DFT results

When the band of the bend of OH bonded to Ga and In (the higher in wavenumber of 2 such; one mode per cell) at the reacting site before the step O-GaMe2* + H2O → O-GaMe(OH)* + CH4 (earlier: GaMe3 binds at O-H and loses Me as CH4) on a-InGaZnO4 (6.9 OH/nm²) (lateral cell size 1.2 nm²) is calculated with r2SCAN+rVV10 (remark: such values missed their lab check in r2SCAN+rVV10; one small patch, and a learned potential made the glass), the harmonic normal-mode frequency is 1031 cm⁻¹ and the ν̃_harm with H replaced by ²H is 761 cm⁻¹. When a free-standing (-111) film of 6 cation layers cut from monoclinic (P21/c) ZrO2 (bare, doped with 1 Ta for Zr and 1 N for O per 44 Å² cell, dopants in the second cation layer) is calculated with one-shot HSE06 on r2SCAN+rVV10 orbitals and geometries (remark: the same calculation in r2SCAN+rVV10 missed its lab check), the dopant segregation energy referenced to the mid-film site, negative when segregation is favored is -0.214 eV per Ta.